Simulation summary

HfTi3AuZn (Cm) | WC (remark: doubtful: it includes the strain energy of another functional's geometry) | excess enthalpy over a mechanical mixture of C2/m Hf4AuZn and C2/m Ti4AuZn 16.73 meV atom⁻¹